DFT results

Crystal & Symmetry & Method & Result \\
\hline
Sr-La-Au compound SrLaAu10 & Pmmm & r²SCAN & unscreened plasma energy of free electrons 5.14 eV; least unscreened plasma energy over polarisations 3.74 eV; plasmonic quality −ε1/ε2 at 633 nm 0.71; sunlight absorbed by an opaque piece 34 %; daylight through a 10 nm film 44 %; width of hyperbolic range 0.00 eV \\
Ba-Ca-Pd-Al compound BaCaPd2Al4 & Amm2 & r²SCAN & unscreened plasma energy of free electrons 3.92 eV; least unscreened plasma energy over polarisations 3.41 eV; lowest plasmon 11.73 eV; plasmonic quality −ε1/ε2 at 633 nm 0.37; sunlight absorbed by an opaque piece 41 %; daylight through a 10 nm film 40 % \\
permingeatite (Cu3SbSe4) & - & r²SCAN & unscreened plasma energy of free electrons 1.80 eV; least unscreened plasma energy over polarisations 1.52 eV; lowest plasmon 17.46 eV; sunlight absorbed by an opaque piece 66 %; daylight through a 10 nm film 48 %; width of hyperbolic range 0.00 eV \\
Pd3Pt3In2 & Pmmm & r²SCAN & unscreened plasma energy of free electrons 4.86 eV; least unscreened plasma energy over polarisations 4.59 eV; lowest plasmon 21.79 eV; plasmonic quality −ε1/ε2 at 633 nm 0.35; sunlight absorbed by an opaque piece 36 %; daylight through a 10 nm film 18 % \\
Y-Ag-Zn compound Y4AgZn3 & R-3m & r²SCAN & unscreened plasma energy of free electrons 3.57 eV; least unscreened plasma energy over polarisations 3.40 eV; lowest plasmon 12.61 eV; sunlight absorbed by an opaque piece 47 %; daylight through a 10 nm film 32 %; width of hyperbolic range 0.00 eV \\
Ca2Rh5Sn4 & Fmmm & r²SCAN & unscreened plasma energy of free electrons 3.46 eV; least unscreened plasma energy over polarisations 1.74 eV; lowest plasmon 14.15 eV; plasmonic quality −ε1/ε2 at 633 nm 0.23; sunlight absorbed by an opaque piece 44 %; daylight through a 10 nm film 36 % \\
Mo2AlC & R3m & r²SCAN & unscreened plasma energy of free electrons 5.10 eV; least unscreened plasma energy over polarisations 3.32 eV; lowest plasmon 22.90 eV; sunlight absorbed by an opaque piece 45 %; daylight through a 10 nm film 28 %; width of hyperbolic range 0.06 eV \\
GaNbS2 & P-6m2 & r²SCAN & unscreened plasma energy of free electrons 2.94 eV; least unscreened plasma energy over polarisations 2.71 eV; lowest plasmon 20.10 eV; sunlight absorbed by an opaque piece 54 %; daylight through a 10 nm film 39 %; width of hyperbolic range 0.00 eV \\
lanthanum nickel palladium antimonide (LaNiPdSb2) & P4/nmm & r²SCAN & unscreened plasma energy of free electrons 3.64 eV; least unscreened plasma energy over polarisations 2.77 eV; lowest plasmon 14.49 eV; sunlight absorbed by an opaque piece 46 %; daylight through a 10 nm film 32 %; width of hyperbolic range 0.00 eV \\
Sc2GeTe & R-3m & r²SCAN & unscreened plasma energy of free electrons 2.17 eV; least unscreened plasma energy over polarisations 2.09 eV; lowest plasmon 16.34 eV; sunlight absorbed by an opaque piece 56 %; daylight through a 10 nm film 35 %; width of hyperbolic range 0.00 eV \\
Ni-Pt compound Ni3Pt & C2/m & r²SCAN & unscreened plasma energy of free electrons 6.17 eV; least unscreened plasma energy over polarisations 5.15 eV; plasmonic quality −ε1/ε2 at 633 nm 0.61; sunlight absorbed by an opaque piece 28 %; daylight through a 10 nm film 19 %; width of hyperbolic range 0.00 eV \\
Rh4PtZn2Ga & P4/mmm & r²SCAN & unscreened plasma energy of free electrons 4.34 eV; least unscreened plasma energy over polarisations 4.20 eV; plasmonic quality −ε1/ε2 at 633 nm 0.23; sunlight absorbed by an opaque piece 36 %; daylight through a 10 nm film 18 %; width of hyperbolic range 0.00 eV \\